DFT results

We ran GGA-PBEsol on Nb$_{8}$CuNi$_{3}$ (C2/m) and found that its density of states within about 0.4 eV of the Fermi level is 0.783 states/eV per atom, its shear modulus (Hill average) is 69.47 GPa, its Young's modulus (Hill average) is 186.1 GPa, its Poisson's ratio (Hill average) is 0.340, its longitudinal speed of sound in a polycrystal is 5.645 km/s and its transverse speed of sound in a polycrystal is 2.782 km/s.

We ran vdW-DF2 on CdHg3S4 (R3m) and found that its volume is 29.3 Å³ per atom.

When Fe$_{3}$Co$_{3}$Ni$_{4}$ (P3m1) is calculated with MACE-MPA-0 (machine-learned potential), the lowest optical phonon at the zone centre (negative if imaginary) is 36.69 cm⁻¹.

We ran GGA-PBEsol on AuCu$_{2}$Al (P2$_{1}$/m) and found that its volume is 13.6 Å³ per atom.

When WRuCo4 (F-43m) is calculated with LDA, the calculated band gap is 0.00 eV.

We ran M06-2X on CaNiF$_{6}$ (R-3) and found that its calculated smallest direct gap is 8.467 eV and its median energy of the optical transitions is 11.76 eV.

When K$_{4}$Ta$_{3}$NbO$_{12}$ (Im-3m) (+1% (111) biaxial strain) is calculated with r2SCAN-L, the energy relative to the unstrained cell is 2.517 meV/atom and the mean in-plane stress, positive in tension is 3.534 GPa.

We ran MACE-MPA-0 (machine-learned potential) on Rb$_{3}$TcO$_{4}$ (I-42m) (-1% axial strain in the [100] direction) and found that its energy relative to the unstrained cell is 0.306 meV/atom and its uniaxial stress, positive in tension is -0.435 GPa.

We ran LDA on C$_{14}$H$_{12}$N$_{2}$S$_{4}$ (P-1) (external pressure of 2 GPa) (remark: doubtful) and found that its electron effective mass is 1.95 electron masses.

We ran optPBE-vdW on W$_{2}$MoTe$_{6}$ (P-6m2) and found that its formation energy is -0.10 eV per atom.

We ran GGA-PBEsol on MnCo$_{5}$Al$_{4}$ (P4/mmm) (external pressure of 5 GPa) and found that its volume is 11.0 Å³ per atom.

We ran r²SCAN on La$_{2}$ScInO$_{6}$ (P2$_{1}$/c) (external pressure of 6 GPa) and found that its volume is 13.2 Å³ per atom.